| crystal | symmetry | system | method | density of states within about 0.4 eV of the Fermi level [states/eV per atom] | spin polarisation near the Fermi level [%] | net spin moment of the cell [μB] | largest spin moment on one atom [μB] |
|---|---|---|---|---|---|---|---|
| Ti₂TaMoCo₈ | Pmm2, orthorhombic | hafnium incorporated on the titanium sublattice (next to 12 Co, 2 Ta and 2 Ti), 1 in 4 | GGA-PBEsol | 1.464 | -10.13 | 5.654 | 0.404 |